Simulation summary

[DFT (PBEsol)] CdCN2 (R-3m) (remark: doubtful: two programs disagree under PBEsol): direction-averaged lattice contribution to the thermal conductivity at 300 K = 6.976 W/mK, lattice thermal conductivity κL along c at 300 K = 9.524 W/mK, κl,avg (300 K, no isotope scattering) = 7.031 W/mK
[PET-OMAD-S+D3(BJ) (machine-learned potential)] InPS3 (C2/m) (remark: without LO-TO splitting): top zone-centre optical mode = 424 cm-1